Computed values

At the PBEsol level, a sheet of SnNiBr4 (at the lattice parameters of CoNiBr4) shows a maximum atom-resolved spin moment of 1.260 Bohr magnetons.
According to HSEsol, FeCo3S8 (R-3) ((0001)-plane biaxial strain: +2%) has a maximum atom-resolved spin moment of 1.056 Bohr magnetons.
According to PBE, ZrNiSi (Pnma) has a maximum atom-resolved spin moment of 0.000 Bohr magnetons.
At the LDA level, hexagonal Gd2O3 (P-3m1) (+0.8% uniaxial strain along [0001]) shows a maximum atom-resolved spin moment of 6.877 Bohr magnetons.
At the PBE+U level, ScVBi2O6 (C2/c) shows a maximum atom-resolved spin moment of 1.880 Bohr magnetons.
At the PBEsol level, VSnS4 (P3m1) (-1.5% biaxial strain in the (0001) plane) shows a maximum atom-resolved spin moment of 1.026 Bohr magnetons.
At the PBE level, CdMnS2 (C2/m) ((001)-plane biaxial strain: +2%) shows a maximum atom-resolved spin moment of 4.257 Bohr magnetons, a ΔE vs. the undeformed cell of 5.832 meV/atom and a half-trace of the in-plane stress tensor (compression negative) of 2.475 GPa.
At the PBE+U level, KFeSnO4 (Pnma) shows a maximum atom-resolved spin moment of 4.210 Bohr magnetons.
At the PBE level, Ti3VO8 (P63mc) shows a maximum atom-resolved spin moment of 0.659 Bohr magnetons.
According to PBE+U, Eu2Os2PtGa10 (P4/mbm) has a maximum atom-resolved spin moment of 6.680 Bohr magnetons.
According to PBE+U, SrNi2Cr2O8 (P1) has a maximum atom-resolved spin moment of 1.780 Bohr magnetons.
According to r2SCAN, Li4Ti5V3O16 (Cm) has a maximum atom-resolved spin moment of 2.230 Bohr magnetons.